Simulation summary

When Y2BeO4 in P21/c is calculated with a learned potential, the height above the crystal of the lowest other structure that a search finds, as a learned potential, and not DFT, relaxes both is -32 meV per atom.